Computed values

Formula	Symmetry	Functional	Ratio of absorption cross-section to particle volume for a small sphere suspended in water at wavelengths of 400 to 700 nm [μm²/μm³]	Ratio of absorption cross-section to particle volume for a small sphere suspended in water at wavelengths of 700 to 1350 nm [μm²/μm³]
orthorhombic AgNbS$_3$	Cmcm	r2SCAN	6.4	1.5